Computed values

low-cristobalite SiO2(101) (single-silanol coverage: 4.9 nm⁻²), band of the C-C stretch of CH bonded to two C and Hf (mixed with the rock of CH3 bonded to N; the lower in wavenumber of 2 such; one mode per cell) at the reacting site before the step O-Hf(C5H5)(NMe2)2* → O-HfH(C5H5)(NMe2)* + MeN=CH2 (earlier: HfCp(NMe2)3 binds at O-H and loses NMe2 as HNMe2), 1.6 nm² cell by GGA-PBEsol (remark: not checked against measurements) -> surface-normal component of the infrared intensity per cell 0.5 km/mol
polar orthorhombic (Pca21) HfO2 with Sr on 6.25% of the cation sites and Ta on 12.5% of the cation sites, stress-free, one quasi-random Hf26Ta4Sr2O64 cell, uniform polarization reversal through the tetragonal structure by r2SCAN+rVV10 (remark: this method missed its lab check; real films switch at far lower fields) -> intrinsic coercive field for forward switching, from the steepest slope of the energy path 11.9 MV/cm, theoretical intrinsic coercivity from the steepest slope of the polarization-reversal path, backward 16.0 MV/cm
amorphous In-Zn-O with In:Zn = 1:3, O atom (of a hydroxyl; neighbours Zn at 1.94 Å (which has 4 O), In at 2.07 Å (6 O); H at 1.001 Å; 1.0 Å from the defect) at interstitial H (charge +1; as a hydroxyl; nearest metals Zn at 2.4 Å, Zn at 2.5 Å, In at 2.6 Å, In at 2.9 Å and Zn at 2.9 Å), 1 eV broadening, energy scale calibrated to ZnO's measured peak by LAK with a full core hole on r2SCAN geometries (remark: not checked against measurements; a learned potential made the glass; includes a lasting rearrangement of the glass) -> oxygen K-edge photoabsorption cross section at peak 1 of 2 0.95 Mb, σ_abs at O K-edge peak 2 of 2 1.21 Mb
Zn_Hf point defect close to the interface of amorphous HfO2 on amorphous InGaZn4O7, 1.9 Å into the amorphous HfO2 from interface 2, at a site bonded to 8 O by HISS (remark: one site in one model; includes a wider rearrangement of the stack; involves a charge at which the stack's own anions bond to each other; not converged with the cell's size; a charge may be bound only by the small cell; the same calculation in HSE06 missed its lab check) -> effective correlation energy U (negative for negative-U behavior), charge state -1 -1.65 eV
uncovered Cu(111) surface, reaction H2O → OH* + H* (dissociative adsorption), 0.88 nm² cell by r2SCAN+rVV10 -> zero-point vibrational energy (ZPVE) correction to the barrier height, measured from the adsorbed state -0.22 eV, zero-point energy correction to the transition-state energy relative to the separated reactants -0.16 eV, ZPE contribution to the adsorption energy of the precursor state before reaction 0.07 eV, zero-point vibrational contribution to the energy of reaction, with the separated reactants as the zero of energy and the product as the final state -0.05 eV
a-In-W-O (In:W = 14:1) containing an H_i defect, charge -1, as a hydroxyl whose O is bonded to In at 2.16 Å, In at 2.19 Å, with the next O 2.22 Å from H by r²SCAN (remark: a learned potential made the glass; this method's wavenumbers just missed their lab check) -> O-H stretching mode frequency (harmonic) 3568 cm^-1, O-H bond length 0.975 Å, Bader atomic charge of H 0.59 e
Y-doped polar orthorhombic HfO2 (Pca2₁) with Y on 6.25% of cation sites and charge-compensating vacancies on 1.56% of O sites, (111) film at -2% biaxial strain, one quasi-random Hf30Y2O63 cell, uniform polarization reversal through the tetragonal structure by LDA (remark: not checked against measurements) -> polarization switching barrier 51.0 meV per formula unit, energy of the switched state relative to the initial state, with the dopant sites unchanged 18.9 meV per formula unit, half the switched polarization along c 54.5 μC cm⁻²
wurtzite GaN (P6_3mc), Ge(Ga)–F(i) pair, charge +1, spin 1/2, about C1 symmetry, nucleus: N with 4 Ga at 1.94 to 1.97 Å, 2.74 Å from the atom with the most spin by r2SCAN on HSE06 geometries (remark: this charge is never the stable one; in a test radical the isotropic part was over 25% off the all-electron value) -> a_iso(¹⁴N) 15.9 MHz, dipolar hyperfine coupling T of ¹⁴N (A∥ = A_iso + 2T) 4.60 MHz